1. C4F6 (space group R-3m), biaxially strained by +3% in the (0001) plane: HISS computed direct gap Eg,dir 8.552 eV
2. YSc2AlC (space group P4/mmm): r2SCAN-L mean atomic volume 19.7 Å³ per atom
3. FeRuPt4Ni4 (space group P4mm), +1.5% equibiaxial strain in (110), other strain components zero: r2SCAN DOS near EF (about ±0.2 eV) 0.988 states/eV per atom, spin polarization P close to the Fermi level -41.57 %, largest on-site spin moment 3.155 μ_B
4. Y4CoCuS2 (space group Amm2), +3% equibiaxial strain in (001), other strain components zero: WC DOS near EF (about ±0.2 eV) 0.631 states/eV per atom, E_strain 24.31 meV atom⁻¹, mean biaxial stress (tension positive) 5.808 GPa
5. Mg3Be4STe6 (space group R3m): MACE-MPA-0 (machine-learned potential) elastic constant C44 17.29 GPa, νH 0.312, longitudinal sound speed in the polycrystalline material 4.534 km/s, polycrystalline transverse sound velocity 2.368 km/s, Debye temperature ΘD from the average sound velocity 265.9 K
6. carbon disulfide (CS2) (space group Cmce), under 2 GPa pressure: HSE06+D3 mean atomic volume 22.9 Å³ per atom
7. In2MoWN6 (space group R3): LDA (remark: doubtful: it includes the strain energy of another functional's geometry) heat of formation -0.28 eV/atom
8. VPt2S2Se4 (space group P3m1), ferromagnetic: r2SCAN+D3(BJ) net magnetization 0.13 Bohr magnetons per atom